First-principles data

A (001) slab of Hf₂O (~8 Å thick, outermost Hf replaced by Zr) was studied in DFT-r2SCAN, where its calculated band gap Eg equals 0.0 eV.